Compound	System	Theory	Remark	Result
the gas-phase oxidative addition Rh(CH2CHCH2)(CO)2 + HF → RhH(CH2CHCH2)F(CO)2	-	r2SCAN-D4//ωB97X-D3(BJ)	the same calculation in ωB97M-V missed its lab check on transition metals' reaction enthalpies; the path may end in a higher isomer of the product	298 K reaction enthalpy 30.4 kJ mol⁻¹
gas-phase reaction MoCl$_2$F$_2$ + HF → MoClF$_3$ + HCl	-	PBE0-D3(BJ)//ωB97X-D3(BJ)	the same calculation in ωB97M-V missed its lab check on transition metals' reaction enthalpies	298 K reaction enthalpy 17.7 kJ mol⁻¹
gas-phase reaction GeH$_3$F + HF → GeH$_2$F$_2$ + H$_2$	-	ωB97M-V//ωB97X-D3(BJ)	-	298 K reaction enthalpy -60.3 kJ mol⁻¹; reaction Gibbs free energy (T = 100 °C, p = 1 bar) -53.8 kJ mol⁻¹; reaction Gibbs free energy (T = 200 °C, p = 1 bar) -52.3 kJ mol⁻¹; reaction Gibbs free energy (T = 300 °C, p = 1 bar) -51.1 kJ mol⁻¹; reaction Gibbs free energy (T = 400 °C, p = 1 bar) -49.9 kJ mol⁻¹
exchange reaction SiCl$_2$(CH$_3$)$_2$(g) + Al(CH$_3$)$_3$(g) → SiCl(CH$_3$)$_3$(g) + Al(CH$_3$)$_2$Cl(g)	-	PBE0-D3(BJ)//ωB97X-D3(BJ)	not checked against measurements	298 K reaction enthalpy -74.2 kJ mol⁻¹
gas-phase reaction SiBr$_2$Cl$_2$ + HCl → SiBrCl$_3$ + HBr	-	PBE0-D3(BJ)//ωB97X-D3(BJ)	-	298 K reaction enthalpy -4.9 kJ mol⁻¹
gas-phase reaction InH$_2$F + H$_2$ → InH$_3$ + HF	-	PW6B95-D3(BJ)//ωB97X-D3(BJ)	-	298 K reaction enthalpy 69.2 kJ mol⁻¹
gas-phase reaction Hf(CH3)2Cp2 + Si(OH)(NH2)3 → Hf(OSi(NH2)3)(CH3)2Cp + CpH	second reactant: a molecular model of a silanol on nitride; surface modeled: silicon nitride	PBE0-D3(BJ)//ωB97X-D3(BJ)	not checked against measurements; the new group bends back onto the metal, which a surface may not allow	298 K reaction enthalpy -4.9 kJ mol⁻¹
gas-phase abstraction Ti(CH3CH(CH3)O)4 + CH3 → Ti(CH3CH(CH2)O)(CH3CH(CH3)O)3 + CH4	-	PW6B95-D3(BJ)//ωB97X-D3(BJ)	the same calculation in ωB97M-V missed its lab check on transition metals' reaction enthalpies	298 K reaction enthalpy -11.0 kJ mol⁻¹
exchange reaction GaH(C$_2$H$_5$)$_2$(g) + BH$_3$(g) → GaH$_2$(C$_2$H$_5$)(g) + BH$_2$CH$_2$CH$_3$(g)	-	PBE0-D3(BJ)//ωB97X-D3(BJ)	not checked against measurements	298 K reaction enthalpy -32.9 kJ mol⁻¹
VCl$_4$ + SiHCl$_3$ → V(SiCl$_3$)Cl$_3$ + HCl (silylation, gas phase)	-	CCSD(T)//ωB97X-D3(BJ)	not checked against measurements	298 K reaction enthalpy 102.8 kJ mol⁻¹
gas-phase reaction W(CH$_3$O)Cl$_5$ + CH$_3$OH → W(CH$_3$O)$_2$Cl$_4$ + HCl	-	PBE0-D3(BJ)//ωB97X-D3(BJ)	the same calculation in ωB97M-V missed its lab check on transition metals' reaction enthalpies	298 K reaction enthalpy -54.5 kJ mol⁻¹
exchange reaction WH$_2$(CH$_3$)$_4$(g) + SiH$_4$(g) → WH$_3$(CH$_3$)$_3$(g) + SiH$_3$CH$_3$(g)	-	PW6B95-D3(BJ)//ωB97X-D3(BJ)	not checked against measurements	298 K reaction enthalpy -55.1 kJ mol⁻¹